Computed values

La2NiC2 (I4/mmm) | r2SCAN | lowest optical phonon at the zone centre (negative if imaginary) 77.48 cm⁻¹
BaK2SnS2Se2 (C2) | r2SCAN | lowest optical phonon at the zone centre (negative if imaginary) -34.56 cm⁻¹
Ta2Pd (I4/mmm) | PBEsol | lowest optical phonon at the zone centre (negative if imaginary) 95.05 cm⁻¹
TiRhCuGa (F-43m), +2.4% biaxial strain in the (111) plane | HSE06 | lowest optical phonon at the zone centre (negative if imaginary) 78.68 cm⁻¹
Fr3CsPt2H4 (Amm2), +1.5% biaxial strain in the (100) plane | r2SCAN | lowest optical phonon at the zone centre (negative if imaginary) 18.50 cm⁻¹
layered hexagonal MgMoN2, +2.4% biaxial strain in the (11-20) plane, other dimensions held | r2SCAN | lowest optical phonon at the zone centre (negative if imaginary) 108.6 cm⁻¹
MgZr3N (Pmmm) | HSE06 | lowest optical phonon at the zone centre (negative if imaginary) 148.5 cm⁻¹
HfSn2Se6 (C2/m) | r2SCAN+D3(BJ) | lowest optical phonon at the zone centre (negative if imaginary) 28.53 cm⁻¹
Ge2In2S5 (P-3m1) | LDA | lowest optical phonon at the zone centre (negative if imaginary) 41.94 cm⁻¹
LiAgTe (F-43m) | MACE-MPA-0 (machine-learned potential) | lowest optical phonon at the zone centre (negative if imaginary) 104.8 cm⁻¹
LaTiNO2 (I212121) | r2SCAN | lowest optical phonon at the zone centre (negative if imaginary) -60.50 cm⁻¹ | mean electronic relative permittivity 7.710 | long-wavelength refractive index (mean over directions) 2.777
CoNiIr4 (P4/mmm) | MACE-MPA-0 (machine-learned potential) | lowest optical phonon at the zone centre (negative if imaginary) 69.18 cm⁻¹
SnPb3C2Ge2 (Pmm2), -1.6% biaxial strain in the (001) plane | PBEsol | lowest optical phonon at the zone centre (negative if imaginary) 21.35 cm⁻¹
Hf3S2Se2Te2 (P3m1), -0.75% biaxial strain in the (0001) plane | rVV10 | lowest optical phonon at the zone centre (negative if imaginary) 16.66 cm⁻¹
Ti5AgAl4 (P4/mmm) | PET-MAD-S 1.6 (machine-learned potential) | lowest optical phonon at the zone centre (negative if imaginary) 69.22 cm⁻¹
GaAl3P2As2 (R3m) | r2SCAN | lowest optical phonon at the zone centre (negative if imaginary) 65.26 cm⁻¹